| Formula | Space group | System | Theory | Remark | Formation enthalpy [eV] |
|---|---|---|---|---|---|
| TiHfTaSe₆ | #156 | Taᵢ⁰ defect, 36-atom supercell, elemental reference states | r2SCAN | doubtful: it includes the strain energy of another functional's geometry | -0.60 |